crystal & symmetry & theory & remark & highest optical phonon frequency at Γ [cm-1] \\
\hline
NaAlSiSe4 & I-4 & PET-OMat-S (machine-learned potential) & without LO-TO splitting & 402 \\
ordered Hf0.5Ti0.5Fe2 & F-43m & GAM & doubtful; without LO-TO splitting & 380 \\